Calculations on Nb_W defect in a free-standing 2H-WS2 monolayer with r²SCAN+rVV10 (remark: not checked against measurements) yield a neutral formation energy from bcc Nb and bcc W of -0.63 eV.
Calculations on the gas-phase dissociative ionization e⁻ + NiF(acac) → Ni(acac)⁺ + F + 2 e⁻ (acac: acetylacetonato) with PBE0-D3(BJ)//ωB97X-D3(BJ) (remark: not checked against measurements) yield a thermochemical onset at 0 K of 11.73 eV.
Calculations on substitutional Ti on the Si site at the (111) intrinsic stacking fault in Si (silicon) (space group Fd-3m, cubic) (charge 0) with r²SCAN (VASP) (remark: not checked against measurements) yield a segregation energy at the site closest to the fault plane (negative = bound) of -0.095 eV and a Δγ per 1% of sites (dilute random solution estimate) of -2.4 mJ/m².
With ωB97M-V/C-PCM//B3LYP-D4 with no outer waters, we obtain for the reaction of [Sb(OH)4]⁻ with C2H4O2 in water to give [Sb(C2H3O2)(OH)3]⁻ and H2O (ligand, in any protonation state: acetate) (remark: not checked against measurements, and ωB97M-V/SMD's mean absolute error on binding constants is 8.1 log units) a base-10 logarithm of the equilibrium constant at 25 °C of 7.7.
With PBE0-D3(BJ), we obtain for the gas-phase reaction Sn(OMe)4 → Sn(OMe)3 + OMe (remark: not checked against measurements) a bond dissociation enthalpy (BDE) at 298 K of 276.5 kJ mol⁻¹ and an entropy of reaction, ΔS_rxn (T = 298 K, P = 1 bar) of 173 J/(mol K).
With PBEsol on r²SCAN+rVV10 geometries, we obtain for the W/o-HfO2/W stack in short circuit ((001)-oriented Pca2_1 film, (110)-oriented metal) (8 cation planes thick, bcc W strained to fit the film, abrupt single-domain model, polarization counted from cubic fluorite) (remark: the same calculation in r2SCAN+rVV10 missed its lab check; includes any change in the interface's bonding) an n-type Schottky barrier for P away from the electrode relative to P toward it of -0.25 eV.
With r2SCAN meta-GGA, we obtain for a Zn atom (bonded to 4 O; 3.88 Å from the defect) at interstitial H (charge -1; as a hydroxyl; nearest metals Zn at 2.4 Å, In at 2.6 Å, In at 3.0 Å, Ga at 3.2 Å and Ga at 3.2 Å) in InGaZnO4 (amorphous, low density, 5.24 g/cm³) (remark: such values missed their lab check; a learned potential made the glass; metals trap two of the electrons, and in HSE06 such forms are almost never as stable as charge +1; includes a lasting rearrangement of the glass) a ⁶⁷Zn quadrupolar coupling constant C_Q of -10.8 MHz and an EFG tensor asymmetry of 0.54.
Calculations on the aqueous reaction HCl + SiF3(OSiH3) → SiF3Cl + SiH3(OH) (undissociated molecules at 1 mol/L in pure water, no explicit solvent) with r²SCAN-D4/SMD//B3LYP-D4 (remark: checked against only a few measurements) yield a ΔG at 25 °C of 31.8 kJ mol⁻¹.
Calculations on the ALD surface step IrH* + H* → Ir* + H2* on the Al/Ir-terminated IrAl(110) slab with rev-vdW-DF2 (remark: this method puts whole depositions too far uphill) yield a reaction energy relative to isolated adsorbed species, without coadsorbate interactions of 1.10 eV.
Calculations on the reaction Mo(NtBu)2(NMe2)2 → Mo(NtBu)2(NMe2)* + NMe2* (Mo(NtBu)2(NMe2)2 = bis(tert-butylimido)bis(dimethylamido)molybdenum) at a full inhibitor layer of acetylacetone (enol) (bound by Hacac → C5H7O2* + ½ H2; 3.3 per nm²) on bare Mo(110) (1.54 nm² cell) with optB88-vdW//r²SCAN+rVV10 (remark: not checked against measurements; from a constrained structure, not a true saddle) yield a transition-state level, with the zero of energy at the separated reactants of 4.75 eV, an activation barrier from the adsorbed state of 5.74 eV and a transition-state destabilization by the inhibitor (positive if raised), inhibited minus uninhibited surface at their respective best sites of 8.78 eV.
Calculations on the gas-phase dissociative ionization e⁻ + Hthd → (CH3)3CCCHC(O)C(CH3)3⁺ + OH + 2 e⁻ (parent molecule: 2,2,6,6-tetramethyl-3,5-heptanedione (enol)) with r²SCAN-D4//ωB97X-D3(BJ) yield a thermochemical onset at 0 K of 11.87 eV.
Calculations on a 5 ML film of MoS2 with layer sequence (AbA)(BcB)(CaC)(AbA)(BcB) (sites lettered from the bottom, anions in capitals) with HSE06 on r²SCAN+rVV10 geometries (remark: not checked against measurements) yield a conduction band minimum at K relative to the top vacuum level of -4.419 eV, a projected weight of the lowest-energy conduction band state on layer 1 from the bottom of 100 %, a projected weight of the lowest-energy conduction band state on layer 2 from the bottom of 0.00 %, a projected weight of the lowest-energy conduction band state on layer 3 from the bottom of 0.00 %, a projected weight of the lowest-energy conduction band state on layer 4 from the bottom of 0.00 % and a projected weight of the lowest-energy conduction band state on layer 5 from the bottom of 0.00 %.
With DD-RSH-CAM, we obtain for Y on Mo's site in 2H-MoSe2 (space group P63/mmc) (remark: the carriers may be the host's own; this method missed its lab check) a charge-state transition level (0/−) referenced to the VBM of 0.30 eV, a charge-state transition level (0/−) under the CBM of 1.08 eV, a charge-state transition level (−/2−) referenced to the VBM of 0.75 eV and a charge-state transition level (−/2−) under the CBM of 0.64 eV.
Calculations on the dissociation of gaseous H2NCH2CH2NH2⁺ into isomerized NH2CH2CH2NH⁺ and atomic H (parent molecule: ethylenediamine) with ωB97M-V//ωB97X-D3(BJ) (remark: not checked against measurements) yield a 0 K dissociation energy of 1.16 eV.
Calculations on InAs (F-43m) with Si on 3.7% of the In sites (6.6×10²⁰ cm⁻³) (periodic array of neutral dopants, at the undoped r2SCAN+rVV10 lattice, no spin-orbit coupling) with HSE06 on r²SCAN geometries (remark: not checked against measurements) yield a band velocity at the Fermi surface normalized to the undoped band's (corrected for the dopant array's band folding) of 0.95, a fraction of spectral weight remaining in the unfolded band at the Fermi surface (FS) of 76 %, a projection of the band onto Si atoms at the Fermi surface of 4.4 % and a host band weight on the substitution site before doping (at the Fermi surface) of 2.2 %.
Calculations on the gas-phase reaction TaHF4 → TaHF3 + F with PBE0-D3(BJ) yield an interatomic distance from tantalum to the fluorine atom of the leaving ligand in the reactant of 1.866 Å, a total Mayer-Wiberg bond order to the leaving ligand of 0.83, a compliance-based force constant of the bond that breaks of 464 N/m, a net Bader charge on the leaving group in the reactant of -0.67 e and an electronic bond dissociation energy without fragment relaxation of 641 kJ mol⁻¹.
With PBE0-D3(BJ)//ωB97X-D3(BJ), we obtain for the gas-phase dissociative electron attachment e⁻ + Pt(acac) → Pt + acac⁻ (acac: acetylacetonato) (remark: not checked against measurements; a ground state's spin is unsure) a thermochemical onset at 0 K of 0.16 eV.
With r²SCAN + spin-orbit coupling + Boltzmann transport with a constant mean free path, we obtain for BaZn5 (space group Cmcm) (r2SCAN structure, axes c < b < a) (remark: the same calculation in r2SCAN missed its lab check) an apparent carrier concentration from the magnitude of the mean Hall coefficient at 295 K of 1.43 ×10²² cm⁻³ and a Hall mobility per nm of mean free path at 295 K of 2.24 cm2/V·s.
With DFT (PBEsol), we obtain for monoclinic (P21/c) Hf0.5Zr0.5O2 with Sr on 6.25% of the cation sites and compensating vacancies on 3.12% of the O sites (stress-free, one quasi-random Hf15Zr15Sr2O62 cell) (remark: not checked against measurements) a calculated energy band gap (counting any defect levels) of 3.7 eV.
With r²SCAN+rVV10, we obtain for Ca-substituted polar orthorhombic ZrO2 with Ca on 3.12% of cation sites, having compensating vacancies on 1.56% and uncompensated vacancies on 1.56% of its O sites (stress-free, one quasi-random Zr31CaO62 cell, lowest unconstrained path found for polarization reversal in 32 formula units) a transition-state volume per cation of 33.96 Å3 and a calculated energy band gap (at the transition state) of 1.6 eV.
With RPBE, we obtain for a single Au adatom at an A step (with a square microfacet) of Cu(111) (remark: the same calculation in r2SCAN+rVV10 missed its lab check on barriers) a hop barrier on the terrace at the top of the step of 0.064 eV, a step-edge diffusion barrier (hopping along the step's foot) of 0.249 eV, a downhill hopping barrier across the step, from the upper edge of 0.364 eV, an additional step-edge barrier for hopping down, taken as descent saddle energy minus terrace saddle energy of 0.210 eV, a step-descent barrier by exchange, from the upper step edge of 0.374 eV and an Ehrlich–Schwoebel barrier for exchange (step-descent saddle energy minus terrace saddle energy) of 0.220 eV.
Calculations on cleavage of iodine from surface-bound SiI2OCH3, with SiIOCH3 and I both staying adsorbed, on NbSi2(10-12) terminated by silicon with harmonic transition-state theory on r²SCAN+rVV10//rev-vdW-DF2 (remark: the same calculation in rev-vdW-DF2 missed its lab check on barriers) yield a log10(k1/s⁻¹), forward step, T = 200 °C of 11.4, a log10(k1/s⁻¹), forward step, T = 300 °C of 11.5 and a log10(k1/s⁻¹), forward step, T = 400 °C of 11.7.
With DLPNO-CCSD(T)/CBS//B3LYP-D4 plus ωB97M-V/SMD solvation, we obtain for the silicon nitride wet-etch step in which aqueous H3O⁺ breaks the Si-N bond of the model cluster Si(OH)3-NH2 by acid hydrolysis (1 further explicit water, etchant at 1 mol/L, associative path) (remark: this method missed its lab check; with so few waters the separated reactants lie too high, so the etchant seems too reactive) a ΔG of the reactant complex vs. separated reactants (25 °C) of -32.0 kJ mol⁻¹, a first transition-state free energy referenced to the reactants at infinite separation (silicon–oxygen bond formation, 25 °C) of -24.8 kJ mol⁻¹, a relative Gibbs energy of the intermediate adduct (25 °C, separated reactants taken as zero) of -33.1 kJ mol⁻¹, a ΔG(separated reactants → TS2) for Si–N bond cleavage with transfer of hydrogen at 25 °C of 6.5 kJ mol⁻¹ and a free energy of the product complex with respect to the isolated reactants at 25 °C of -95.8 kJ mol⁻¹.
Calculations on the reaction SiN(C(CH3)(NCH(CH3)2))(CH(CH3)2)* → iPr-amd* + Si* on Ni-terminated δ-Ni2Si(100) (axes b < a < c) (iPr-amd: N,N'-diisopropylacetamidinate) with harmonic transition-state theory on optB88-vdW//rev-vdW-DF2 (remark: the same calculation in rev-vdW-DF2 missed its lab check on barriers; the surface itself rearranges) yield a log10(k1/s⁻¹), forward step, T = 200 °C of 2.5, a log10(k1/s⁻¹), forward step, T = 300 °C of 4.2, a log10(k1/s⁻¹), forward step, T = 400 °C of 5.5 and a log10 of the reverse rate constant in s⁻¹ at 300 °C, per site at unit coverages of 5.7.